Simulation summary

When BaHf(BO3)2 [R-3c, #167] is calculated with DFT-r2SCAN, the crystallographic density D_x is 5.53 g/cm^3, the energy above the lowest-energy combination of other phases is -40 meV per atom and the E_coh per atom is 6.99 eV atom⁻¹. When HgCdAsBr2 [P21/c, #14] is calculated with r²SCAN+rVV10, the crystallographic density D_x is 6.57 g/cm^3, the energy above the lowest-energy combination of other phases is 49 meV per atom and the E_coh per atom is 2.20 eV atom⁻¹. We ran DFT-r2SCAN on Mn2VO4 [Imma, #74] and found that its crystallographic density D_x is 4.85 g/cm^3, its energy above the lowest-energy combination of other phases is 6 meV per atom and its E_coh per atom is 5.48 eV atom⁻¹. When CsPS3 [C2221, #20] is calculated with r²SCAN+rVV10, the crystallographic density D_x is 3.03 g/cm^3, the energy above the lowest-energy combination of other phases is 19 meV per atom and the E_coh per atom is 3.54 eV atom⁻¹. Experiment gives CaCl2 (Pnnm) a cohesive energy of 1217.4 kJ/mol (298 K, enthalpy of atomisation at 298.15 K). Experiment gives CaCl2 (hydrophilite, Pnnm) a density of 2.2 g/cm³ (X-ray). When SrI2-type CaCl2 is calculated with r²SCAN+rVV10, the crystallographic density D_x is 2.51 g/cm^3, the energy above the lowest-energy combination of other phases is -255 meV per atom and the E_coh per atom is 4.42 eV atom⁻¹. Measurements on Yb2O3 (Ia-3) find a density of 9170 kg/m³. When Yb2O3 [R-3c, #167] is calculated with r²SCAN+rVV10, the crystallographic density D_x is 9.61 g/cm^3, the energy above the lowest-energy combination of other phases is 64 meV per atom and the E_coh per atom is 6.08 eV atom⁻¹. We ran DFT-r2SCAN on Fe5Co7Si8 [Pm, #6] and found that its crystallographic density D_x is 7.20 g/cm^3, its energy above the lowest-energy combination of other phases is 56 meV per atom, its E_coh per atom is 5.04 eV atom⁻¹ and its density of states at the Fermi level is 0.20 per eV per atom. When Ag3HgCl6 [P21/c] is calculated with r²SCAN+rVV10, the crystallographic density D_x is 5.36 g/cm^3 and the E_coh per atom is 2.49 eV atom⁻¹. We ran DFT-r2SCAN on Rb4VP2H2 [I4/mmm] and found that its crystallographic density D_x is 2.50 g/cm^3, its E_coh per atom is 2.57 eV atom⁻¹ and its density of states at the Fermi level is 0.023 per eV per atom. We ran DFT-r2SCAN on Li7GaSi2 [R3m, #160] and found that its crystallographic density D_x is 1.97 g/cm^3, its energy above the lowest-energy combination of other phases is 65 meV per atom, its E_coh per atom is 2.55 eV atom⁻¹ and its density of states at the Fermi level is 0.15 per eV per atom. We ran DFT-PBE on AlMoF6 [Fm-3m, #225] and found that its crystallographic density D_x is 3.36 g/cm^3, its energy above the lowest-energy combination of other phases is 33 meV per atom and its E_coh per atom is 4.94 eV atom⁻¹. We ran r²SCAN+U on Ca3Co2O6 [C2/c, #15] and found that its crystallographic density D_x is 4.52 g/cm^3 and its energy above the lowest-energy combination of other phases is 31 meV per atom. When Ho2Au5 [C2/m, #12] is calculated with DFT-PBE, the crystallographic density D_x is 15.27 g/cm^3, the energy above the lowest-energy combination of other phases is 47 meV per atom and the density of states at the Fermi level is 0.38 per eV per atom. When RbHg2TiF6 [P312, #149] is calculated with r²SCAN+U, the crystallographic density D_x is 5.56 g/cm^3 and the density of states at the Fermi level is 0.05 per eV per atom. Experimentally, SrFeO3 (Pm-3m) has a density of 5.488 g/cm³ (perovskite, from unit-cell volume). When cubic perovskite SrFeO3 [Pm-3m] is calculated with DFT-r2SCAN, the crystallographic density D_x is 5.66 g/cm^3, the energy above the lowest-energy combination of other phases is -18 meV per atom, the E_coh per atom is 5.28 eV atom⁻¹ and the density of states at the Fermi level is 0.17 per eV per atom. When ordered Rb0.5Na0.5NiF3 [Amm2, #38] is calculated with r²SCAN+rVV10, the crystallographic density D_x is 4.50 g/cm^3 and the E_coh per atom is 4.31 eV atom⁻¹.